[CH3][N]1[SiH]2[N]([CH3])[C]12[CH3] adsorbed on Co(0001) / rev-vdW-DF2 (remark: some starts fell apart, so it may be short-lived) / d_min(Si–Co), adsorbate Si to surface Co 2.18 Å / d_min(H–Co), adsorbate H to surface Co 1.57 Å / longest C-N bond length in the adsorbate 1.44 Å / N–Si bond length in the adsorbate 1.86 Å / Si–H bond length in the adsorbate 1.78 Å / Si–C bond length in the adsorbate 2.32 Å
SiH₃SiH₂SiH₂ adsorbate on CoSi₂(111), Si-terminated / rev-vdW-DF2 (remark: a pose with a barely broken bond is lower; some starts fell apart, so it may be short-lived) / d_min(Si–Co), adsorbate Si to surface Co 2.38 Å / shortest Si_ads–Si_surf distance 2.84 Å / longest Si-H bond length in the adsorbate 1.51 Å / longest Si–Si bond in the adsorbed species 2.38 Å
SiH₂Cl(ads) on (Co,Si)-terminated CoSi(100) with Cl preadsorbed at 8.5 nm⁻², 1.17 nm² cell / rev-vdW-DF2 (remark: the surface itself rearranges; the layer rearranges into a higher form than its reference, and a lower one may exist) / d_min(Si–Co), adsorbate Si to surface Co 2.29 Å / shortest Si_ads–Si_surf distance 2.75 Å / d_min(H–Co), adsorbate H to surface Co 1.58 Å / longest Si-H bond length in the adsorbate 1.70 Å / Si–Cl bond length in the adsorbate 2.08 Å